Calculated properties

r²SCAN predicts that Mn$_{Ti}$ in LN-type zinc metatitanate (site fraction 1/8) has a net spin moment of the cell of 3 μB and a largest spin moment on one atom of 2.610 μB.
HSE06 predicts that Ta$_{Hf}$ in tetragonal strontium hafnium oxide (12.5% Ta substitution) (remark: doubtful) has a net spin moment of the cell of 1 μB and a largest spin moment on one atom of 0.328 μB.
LDA predicts that Ta substituting for Ge in rutile GeO2 (space group P42/mnm) (1 in 8) (remark: doubtful: the moment doesn't fit the electron count, so bands are partly filled on this k-mesh) has a net spin moment of the cell of 0.633 μB and a largest spin moment on one atom of 0.395 μB.
r²SCAN+D3(BJ)-ATM gives V$_{Sc}^{0}$ (site 2 of 4) in YScN$_2$ (space group #25) (cell size N$_{atoms}$ = 32) (remark: doubtful: the moment doesn't fit the electron count, so bands are partly filled on this k-mesh) a net spin moment of the cell of 2.172 μB and a largest spin moment on one atom of 0.322 μB.
r²SCAN gives Ga$_{Ni}^{0}$ in AgNi$_2$GaF$_8$ (space group #65) (cell size N$_{atoms}$ = 24) a net spin moment of the cell of 5.087 μB and a largest spin moment on one atom of 1.685 μB.
LDA predicts that Sb substituting for Hg in Mg2CdHgSe4 (space group P1) (1 in 4) (remark: doubtful: the moment doesn't fit the electron count, so bands are partly filled on this k-mesh) has a net spin moment of the cell of 0.856 μB and a largest spin moment on one atom of 0.230 μB.
HSE06 gives V$_{N}^{0}$ (next to 2 Ta) in La$_2$TaN$_3$O (space group #71) (cell size N$_{atoms}$ = 35) (remark: doubtful) a net spin moment of the cell of 0.250 μB and a largest spin moment on one atom of 0.025 μB.
r²SCAN+rVV10 predicts that Al$_{Ge}$ (site 1 of 5) in Sn$_2$Ge$_6$Se$_7$Te (space group #8) (site fraction 1/12) has a net spin moment of the cell of 1 μB and a largest spin moment on one atom of 0.210 μB.
r²SCAN+rVV10 predicts that a neutral H vacancy (site 2 of 3) in CoC6N6H8O2 (space group C2/m) (46-atom cell) has a net spin moment of the cell of 7 μB and a largest spin moment on one atom of 2.874 μB.
BEEF-vdW gives W$_{Co}$ in Mn$_2$CoAl (space group #216) (12.5% W substitution) a net spin moment of the cell of 55.08 μB and a largest spin moment on one atom of 3.171 μB.
r²SCAN+rVV10 predicts that Ir$_{Si}$ (site 2 of 2) in orthorhombic iron disilicide (site fraction 1/16) (remark: doubtful) has a net spin moment of the cell of 1 μB and a largest spin moment on one atom of 1.362 μB.
LDA gives Co2S25 (space group P1) (far pair) a net spin moment of the cell of 2.024 μB and a largest spin moment on one atom of 1.387 μB.
PBEsol predicts that Bi$_{Te}$ (next to 4 Cd) in Mg$_3$Cd$_3$Se$_4$Te$_2$ (space group #156) (site fraction 1/8) (remark: doubtful: the moment doesn't fit the electron count, so bands are partly filled on this k-mesh) has a net spin moment of the cell of 0.556 μB and a largest spin moment on one atom of 0.147 μB.
r²SCAN gives V$_{Al}^{0}$ in SnAl$_2$O$_4$ (space group #40) (cell size N$_{atoms}$ = 42) a net spin moment of the cell of 1 μB and a largest spin moment on one atom of 0.175 μB.
PBEsol predicts that Hf substituting for In in ZnInAlTe4 (space group I-4) (1 in 5) has a net spin moment of the cell of 0.911 μB and a largest spin moment on one atom of 0.343 μB.
PBEsol predicts that Br$_{Cl}$ in VH$_4$O$_2$Cl$_2$ (space group #12) (site fraction 1/10) (remark: not the ground state) has a net spin moment of the cell of 15 μB and a largest spin moment on one atom of 2.312 μB.